Simulation summary

Experiment gives PuAs (NaCl type, Fm-3m) a saturation moment per atom of 0.175 μB (extrapolated to 0 K). r2SCAN predicts that PuAs [Pm-3m] has a total magnetic moment per atom of 0.00 μB/atom.

r2SCAN+rVV10 predicts that C₂₀H₂₀MnN₂O₈ [P1̄] has a total magnetic moment per atom of 0.10 μB/atom.

r2SCAN+rVV10 gives Ni₃CoSe₈ [C2/m] a total magnetic moment per atom of 0.00 μB/atom.

r2SCAN+U gives Cr₅(PO₄)₄ [P1̄] a total magnetic moment per atom of 0.16 μB/atom.

r2SCAN+U predicts that nickel selenate (NiSeO₄) [Pmn2₁] has a total magnetic moment per atom of 0.00 μB/atom.

r2SCAN gives Sc₂Ni₉Zn [P4/mmm] a total magnetic moment per atom of 0.22 μB/atom.

r2SCAN+rVV10 predicts that K2UTiTe4 [P2/m] has a total magnetic moment per atom of 0.50 μB/atom.

r2SCAN+rVV10 gives K₃LaCe₂Se₆ [C2/m] a total magnetic moment per atom of 0.00 μB/atom.

r2SCAN gives NiRh₂ [P4/nmm] a total magnetic moment per atom of 0.46 μB/atom.

r2SCAN+rVV10 predicts that InGa₂UBr₈ [P2/m] has a total magnetic moment per atom of 0.25 μB/atom.

r2SCAN gives ZrCoNi₄ [F4̄3m] a total magnetic moment per atom of 0.44 μB/atom.

r2SCAN predicts that RhSb₂O₆ [P4₂/mnm] has a total magnetic moment per atom of 0.00 μB/atom.